Calculated properties

crystal	symmetry	theory	result
triclinic ZnGeF$_{4}$	P$\bar{1}$	r²SCAN+rVV10	nearest neighbours (Ge–F) 1.86 Å; nearest neighbours (Zn–F) 1.89 Å
triclinic C$_{14}$H$_{12}$CoN$_{8}$	P$\bar{1}$	hybrid DFT (HSE06)	theoretical band gap 3.0 eV
monoclinic LuBr$_{2}$Cl	C2	r²SCAN+rVV10	hole density of states mass 2.2 m_e; effective density of valence states at 300 K 8.2e+19 per cm³; distance to the next valence band 0.13 eV
hexagonal Zr$_{2}$AsTe	P6$_{3}$/mmc	DFT (r2SCAN)	shear modulus 52.6 GPa; Young's modulus 135 GPa; Poisson ratio 0.28; density 7.03 g/cm³; hydrostatic bulk modulus 101 GPa; universal anisotropy index 0.68
monoclinic EuBaI$_{4}$	C2/c	r²SCAN+rVV10	field gradient Vzz (Ba) -2.90 ×10²¹ V/m²; field gradient's asymmetry (Ba) 0.93; quadrupole coupling size (Ba) 16.5 MHz; highest NQR line (Ba) 9.39 MHz; field gradient Vzz (Eu) -4.79 ×10²¹ V/m²; field gradient's asymmetry (Eu) 0.36
rhombohedral AgSb$_{2}$TeS$_{3}$	R$\bar{3}$m	r²SCAN+rVV10	energy of formation -0.2 eV/atom
B11 AgZr	P4/nmm	DFT (r2SCAN)	mean interband ε2 from 800 to 2500 nm 18
orthorhombic TaSc$_{3}$O$_{7}$	Cmcm	r²SCAN shifted to the HSE06 gap	refractive index at long wavelengths 2.11; electronic permittivity 4.46; refractive index at 589 nm 2.16; birefringence at long wavelengths 0.074; birefringence at 589 nm 0.083; Abbe number 32